compound; symmetry; system; theory; remark; result; measured
BeCdSeTe3Zn2; Pm; -; DFT (r2SCAN); -; electron effective mass 0.14 m₀; -
K2LuInO4; P2/m; -; SevenNet-0 (machine-learned potential); -; enthalpy of formation -2.22 eV atom⁻¹; -
SrCaCd2; Fm-3m; -; DFT (PBEsol); -; average volume per atom 29.2 Å^3/atom; -
Cd2S3Sn2Te; Amm2; -; DFT (LDA); doubtful: it includes the strain energy of another functional's geometry; enthalpy of formation -0.28 eV atom⁻¹; -
K2O6SnTa; Fm-3m; -; DFT (LDA); -; mean density of states in a window of roughly ±0.2 eV centred on E_F 0.489 states/eV per atom; -
NaCl-type barium monoxide; -; -; DD-r²SCANH; -; calculated lowest direct band-gap energy E_dir 4.171 eV; smallest direct gap 3.98 eV (NaCl type, single crystal, 2 K, direct gap at X point)
F2Mg4O3; C2/m; -; DFT (PBEsol); -; average volume per atom 10.4 Å^3/atom; -
Ga2SeSi; I-42d; -; DFT (LDA); -; enthalpy of formation -0.22 eV atom⁻¹; -
CrCu3Se2Te2; Cmm2; -; MACE-MPA-0 (machine-learned potential); -; "S-wave velocity of the polycrystalline material 1.626 km s⁻¹; elastic-constant Debye temperature T_D 184.0 K"; -
InNaS2; P3m1; -; MGGAC; doubtful; hole effective mass m_h* harmonically averaged over directions 0.806 m₀; -
AlN3ScY; P3m1; +2.4% [1-100] uniaxial strain; TASK; -; calculated lowest direct band-gap energy E_dir 2.357 eV; -
AgCd2GaSSe3; Cm; -; DFT (PBEsol); -; electron effective mass 0.06 m₀; -